silicon (Si), Ta in an interstitial position, charge +2, spin 3/2, about Td symmetry, nucleus: Si with 4 Si at 2.34 to 2.36 Å, 4.83 Å from the atom with the most spin, mean of 4 alike; DFT-HSE06 (remark: sensitive to the k-mesh; rough, as it's sensitive to the k-mesh; the isotropic part lacks core polarization); isotropic ²⁹Si hyperfine coupling a: -9.02 MHz; axial ²⁹Si hyperfine coupling b (A∥ = a + 2b): -1.26 MHz